Calculated properties

## Ge in Fd-3m, interstitial O at the 90° Shockley partial, Burgers vector 1/6⟨112⟩, line along ⟨110⟩, glide plane (111), core structure: glide set, with the double-period reconstruction, one defect per 16.1 Å of line
dielectric-dependent r2SCAN hybrid on r2SCAN geometries results
remark: the same calculation in r2SCAN missed its lab check in Si; an electronic state is unsure
defect–dislocation binding energy for q = 0, positive for attraction: 0.98 eV

## Ir in Fm-3m, In on Ir's site at the 1/2⟨110⟩ 60° dislocation, Burgers vector 1/2⟨110⟩, line along ⟨110⟩, glide plane (111), one defect per 8.1 Å of line
DFT (PBEsol) results
remark: the same calculation in r2SCAN missed its lab check in other metals
dislocation binding energy E_b (E_b > 0 means attraction): 1.11 eV

## cubic GaAs in F-43m, Si_As at the As core of the vacancy-type Frank partial dislocation, b = 1/3⟨111⟩, ξ = ⟨110⟩, SF plane (111), best core geometry from the search, supercell length 16.0 Å per defect along the line
HSE06 on r2SCAN geometries results
remark: the same calculation in r2SCAN missed its lab check in Si; includes the potential of a charged line, which depends on the cell
defect–dislocation binding energy for q = -1, positive for attraction: 0.58 eV

## cubic Si in Fd-3m, Si-site Te impurity at the 90-degree Shockley partial dislocation, Burgers vector 1/6⟨112⟩, line along ⟨110⟩, glide plane (111), core structure: glide set, with the double-period reconstruction, one defect per 15.4 Å of line
dielectric-dependent r2SCAN hybrid on r2SCAN geometries results
remark: the same calculation in r2SCAN missed its lab check
defect–dislocation binding energy at midgap E_F, q = +1 at the core and q = +2 in the bulk, positive for attraction: 0.71 eV

## cubic Rh in Fm-3m, substitutional Co on the Rh site at the 1/2⟨110⟩ edge dislocation, 1/2⟨110⟩(111) slip system, dislocation line along ⟨112⟩, one defect every 9.3 Å along the dislocation
DFT (PBEsol) results
remark: the same calculation in r2SCAN missed its lab check in other metals
dislocation binding energy E_b (E_b > 0 means attraction): 0.33 eV

## cubic GaP in F-43m, substitutional Ge on the P site at a perfect screw dislocation, Burgers vector 1/2⟨110⟩, line along ⟨110⟩, core structure: glide set, reconstructed with a double period, one defect per 15.4 Å of line
HSE06 on r2SCAN geometries results
remark: the same calculation in r2SCAN missed its lab check in Si
defect–dislocation binding energy for q = -1, positive for attraction: 0.73 eV

## Mo in Im-3m, Ta on Mo's site at the 1/2⟨111⟩ screw dislocation, Burgers vector 1/2⟨111⟩, line along ⟨111⟩, one defect per 8.1 Å of line
RPBE on PBEsol geometries results
remark: the same calculation in r2SCAN missed its lab check in other metals; only the best place tried, as it's hardly bound or is repelled
dislocation binding energy E_b (E_b > 0 means attraction): 0.01 eV

## hexagonal GaN in P6_3mc, germanium on the gallium sublattice at a threading mixed dislocation with b = 1/3⟨11-23⟩, b = 1/3⟨11-23⟩, line direction [0001], slip plane (1-100), lowest-energy core found, one defect every 10.4 Å along the line
DFT (r2SCAN) results
remark: this method missed its lab check in Si; may not be converged with the cell's size
defect–dislocation binding energy for q = +1, positive for attraction: 0.69 eV

## hexagonal Co in P6_3/mmc, substitutional Sc solute on the Co site at the core of a basal-slip ⟨a⟩ edge dislocation, 1/3⟨11-20⟩(0001) slip system, line direction ξ = ⟨1-100⟩, 1 defect per 8.7 Å of line length
RPBE results
remark: the same calculation in r2SCAN missed its lab check in other metals
dislocation binding energy E_b (E_b > 0 means attraction): 0.80 eV

## cubic Al in Fm-3m, substitutional Ru on the Al site at the 1/2⟨110⟩ edge dislocation, 1/2⟨110⟩(111) slip system, dislocation line along ⟨112⟩, one defect every 9.8 Å along the dislocation
r2SCAN on PBEsol geometries results
remark: this method missed its lab check
dislocation binding energy E_b (E_b > 0 means attraction): 0.18 eV

## Cu in Fm-3m, Ag on Cu's site at the 1/2⟨110⟩ edge dislocation, Burgers vector 1/2⟨110⟩, line along ⟨112⟩, glide plane (111), one defect per 8.7 Å of line
r2SCAN on PBEsol geometries results
remark: this method missed its lab check
dislocation binding energy E_b (E_b > 0 means attraction): 0.29 eV

## Ni in Fm-3m, Zn on Ni's site at the 1/2⟨110⟩ edge dislocation, Burgers vector 1/2⟨110⟩, line along ⟨112⟩, glide plane (111), one defect per 8.7 Å of line
r2SCAN on RPBE geometries results
remark: this method missed its lab check
dislocation binding energy E_b (E_b > 0 means attraction): 0.24 eV